DFT (PBEsol) gives the band of the Si-H stretch of SiH3 bonded to Si (2 modes per cell) at the reacting site after the step Si2H6(g) → Si2H5* + H* (at two bonded surface atoms (bare Si and bare Ge)) on H/Si(110) (H-capped everywhere but the reacting site) (1.3 nm² surface cell) (remark: the product may have lower forms) an ω_harm (intensity-weighted mean) of 2134 cm^-1. PBEsol ΔSCF on r2SCAN+rVV10 geometries predicts that a C atom (bonded to 3 H and C; one of 4 alike) of intact adsorbed SiH3(NiPr2) on ZrO2(-111) (monoclinic, clean surface) (adsorbate coverage of 0.75 per nm²) (remark: its lab check passed, but had no case like this) has a BE(C 1s) relative to E_vac of the surface prior to adsorption (single-line experimental calibration) of 289.53 eV. PBEsol (partly with r2SCAN force constants) + T-matrix and Boltzmann transport gives interstitial Co in cubic BAs (F-43m) (charge +1, 2 unpaired electrons, no free-carrier scattering, 1e20 defects/cm³) (remark: the same calculation in r2SCAN missed its lab check on dopants that give free carriers; leaves out scattering by the defect's spin or reorientation; from a small supercell, whose images affect the defect strongly) a lattice thermal conductivity at 300 K with defect scattering from force-constant changes only (defect mass neglected) of 178 W m⁻¹ K⁻¹. HSE06 hybrid DFT predicts that Zn at the Al position adjacent to C at the O position (Zn_Al–C_O) in sapphire (Al2O3) (most stable geometry for each charge state) (remark: its two charges lie on unlike sites or axes; not checked against measurements) has a transition level (+/−) above Ev of 3.39 eV, a pressure dependence of the (+1/-1) level above EV, d(ET − EV)/dP of 5 meV/GPa and a rate of change with pressure of EC − ET for the (+1/-1) level of 46 meV/GPa. detailed balance with unit sticking on optB88-vdW//rev-vdW-DF2 predicts that AlH2(N(CH3)2) adsorbed on Al-terminated D023-ZrAl3(110) (remark: the same calculation in rev-vdW-DF2 missed its lab check on binding energies) has a log10 k_des (s⁻¹) at 200 °C of -7.7, a log10 k_des (s⁻¹) at 300 °C of -3.2 and a log10 k_des (s⁻¹) at 400 °C of -0.1. r2SCAN+rVV10 predicts that the ligand transfer Cl* + H(Me2amd) → Me2amd* + HCl (Me2amd = N,N'-dimethylacetamidinate), which hands Me2amd to a top Co atom (originally bonded to 5 Cl) on CoCl2 (10-14) surface (1.49 nm² supercell) (remark: the saddle may be that of another motion) has a ZPVE correction to the activation barrier from the adsorbed state of -0.14 eV and a ZPVE correction to the saddle-point energy relative to isolated reactants of -0.08 eV. PBE0-D3(BJ) on r2SCAN+rVV10 geometries predicts that one H2 molecule in amorphous silicon nitride with excess silicon and 13 at.% incorporated H (SiN:H, simulated as Si52N56H16) (at one cell's bottleneck, in a ring of 6 Si and 4 N atoms, centred 1.81 Å from the nearest atom of the undisturbed glass, closest contact H to N 1.81 Å) (remark: not checked against measurements; the glass is a bond-switching model) has an overall permeation barrier along the optimal minimum-energy path (MEP) through the glass, referenced to the isolated gas species of 1.27 eV and an activation energy for diffusion, from the most stable site to the top of the easiest path through the glass of 1.43 eV. r2SCAN meta-GGA predicts that Cr at the Σ5 (310)[001] symmetric tilt grain boundary in bcc Mo (substituting for Mo 1.2 Å from the boundary plane, one solute atom per 0.78 nm²) (remark: this method missed its lab check) has an E_seg vs. substitutional solute in bulk Mo (E_seg < 0: segregation favored) of -0.21 eV. r2SCAN ΔSCF on r2SCAN+rVV10 geometries predicts that a surface Zn atom (bonded to 4 O, and to O of the adsorbate; 1.1 Å below the adsorbate-free surface's top heavy atom) beside the adsorbed product of the step OH* + H2O2 → OOH* + H2O on hydroxylated wurtzite ZnO(0001) (5.6 bridging OH/nm²) (adsorbate coverage of 0.92 per nm²) (remark: the slab has an unscreened polarization field; the slab's own field lowers the top's lines by roughly 0.2 eV against the substrate's; the product may have lower forms) has an EB(Zn 2p3/2) − EB(substrate Zn 2p3/2) of 0.28 eV and an initial-state component of the Zn 2p3/2 binding energy shift with respect to the substrate line of -0.07 eV. PBEsol ΔSCF on HSE06 geometries gives an O atom (bonded to 2 Al at 1.70 to 1.72 Å with an angle of 119°; 2.4 Å from the defect's centre; 5.2 Å into the amorphous Al2O3 from the interface at the Ga face (0001) of Al0.25Ga0.75N) at interstitial H (charge -1; 3.4 Å into the amorphous Al2O3 from the interface at the Ga face (0001) of Al0.25Ga0.75N) in a stack of (0001) Al0.25Ga0.75N capped with Al2O3 (remark: atoms' shifts narrowly missed their lab check; one small model of the interface; the glass has partly ordered) an O 1s binding energy shift relative to the average inside the defect-free amorphous Al2O3 of -1.62 eV, an initial-state component of the O 1s binding-energy shift, referenced to the average peak position inside the pristine a-Al2O3 of -1.57 eV and a screening contribution to the O 1s binding-energy shift with respect to the average inside the a-Al2O3 without the defect of -0.05 eV. r2SCAN+rVV10//rev-vdW-DF2 predicts that the reaction Sc(Me-amd)3(g) + 1/2 Si2H6(g) → ScSi(s) + 3 C2H4(g) + 6 HCN(g) + 6 H2(g) (Me-amd: N,N'-dimethylacetamidinate) (remark: this method missed its lab check, putting depositions too far uphill) has an electronic energy of reaction of 15.76 eV, a ΔrG at 200 °C, pi = 1 bar for every gas of 4.98 eV, a ΔrG at 300 °C, pi = 1 bar for every gas of 3.10 eV and a ΔrG at 400 °C, pi = 1 bar for every gas of 1.20 eV. PBEsol ΔSCF on r2SCAN+rVV10 geometries gives a C atom (in C4H13N2Si; bonded to 3 H and N; C-N 1.45 Å; one of 2 alike) of reacted SiH(NMe2)3 (split into C4H13N2Si (on Ga and N) and C2H6N (on Ga)) on bare GaN(10-10) (coverage 1.01 per nm²) (remark: its lab check passed, but had no case like this; other products may be lower) a BE(C 1s) relative to E_vac of the surface prior to adsorption (single-line experimental calibration) of 290.64 eV. transition-state theory on r2SCAN+rVV10 gives one Ar atom in a-Y2Si2O7 (at one cell's bottleneck, in a ring of 2 Y, 3 Si and 5 O atoms, centred 1.68 Å from the nearest atom of the undisturbed glass, closest contact Ar to O 2.43 Å) (remark: not checked against measurements; a learned potential made the glass; uncertain by an order of magnitude or more; a real film may be far more permeable) a base-10 logarithm of the gas permeability of that cell in mol/(m·s·Pa) at 25 °C in the dilute limit of -65.0, a base-10 logarithm of the gas permeability of that cell in mol/(m·s·Pa) at 200 °C in the dilute limit of -46.3, a base-10 logarithm of the gas permeability of that cell in mol/(m·s·Pa) at 400 °C in the dilute limit of -36.8 and a base-10 logarithm of the gas permeability of that cell in mol/(m·s·Pa) at 900 °C in the dilute limit of -27.2. transition-state theory with Eckart tunneling on ωB97M-V//ωB97X-D3(BJ) predicts that the gas-phase proton-transfer reaction WBr5 + CH3CH2OH → W(CH3CH2O)Br4 + HBr (remark: this method missed its lab check on rates; strong spin-orbit coupling is left out) has a log10(k∞/cm³ molecule⁻¹ s⁻¹) at 100 °C of -14.0, a log10(k∞/cm³ molecule⁻¹ s⁻¹) at 200 °C of -14.3, a log10(k∞/cm³ molecule⁻¹ s⁻¹) at 300 °C of -14.4 and a log10(k∞/cm³ molecule⁻¹ s⁻¹) at 400 °C of -14.5. RPBE//r2SCAN+rVV10 predicts that the reaction Zn(dmae)* + F* → Zn vacancy + ZnF(dmae)(g) (dmae = 2-dimethylaminoethoxide) at a top Zn atom (originally bonded to 5 F) on ZnF2 (110) surface (1.65 nm² supercell) (remark: not checked against measurements) has an energy to desorb the etch product of 1.69 eV. ωB97M-V/C-PCM//B3LYP-D4 gives the aqueous Ga(OH)F(H2O)-NHGa(OH)2(H2O) + F⁻ reaction (Ga–N cleavage, GaN cluster model) (3 additional explicit water molecules, 1 M etchant, pathway in which the metal first binds the incoming group) (remark: this method missed its lab check; the metal has fewer neighbors than in many solids, so may react far more easily than its film; the metal may hold too few waters; ωB97M-V's barriers on metals are below measured ones; forms with a further bridge, which can be much lower, were left out) a Gibbs energy of activation at 25 °C taken as the largest increase from the reactants or any preceding minimum of 39.7 kJ/mol and a log10 of the reaction rate per bond in 1/s from the Eyring equation at 25 °C with 1 M etchant of 5.8.